1. acid hydrolysis of the Si–C bond in Si(OH)3-CH(SiH3)2 (a cluster model of SiC or SiCO) by H3O⁺ in aqueous solution, dissociative mechanism, 3 additional explicit waters, etchant concentration 1 mol/L: LC-ωPBE-D3(BJ)/SMD//B3LYP-D4 (remark: this method missed its lab check; probably too high, as the hydronium must stay beside the bond) Δ‡G at 25 °C (greatest increase from the reactants or any preceding local minimum) 179.5 kJ mol⁻¹, log10 of the per-bond transition state theory rate in s⁻¹ at 25 °C in 1 M etchant -18.6